Computed values

Ti3RuCoCu (P4mm); rev-vdW-DF2; average DOS within approximately ±0.4 eV of the Fermi level: 0.944 states/eV per atom
orthorhombic Sr$_{9}$Cd$_{4}$Bi$_{9}$ intermetallic (Pbam); WC; average DOS within approximately ±0.4 eV of the Fermi level: 0.291 states/eV per atom
PdSn3 (Cmce), +1% biaxial strain in the (001) plane; OFR2; average DOS within approximately ±0.4 eV of the Fermi level: 0.385 states/eV per atom
trigonal Se$_{7}$TaTeW$_{3}$ (P3m1); DFT (LDA); average DOS within approximately ±0.4 eV of the Fermi level: 0.268 states/eV per atom